DFT results

When BaCuLaSi2Zn (P3m1, #156) is calculated with r²SCAN, the K_0 is 63 GPa.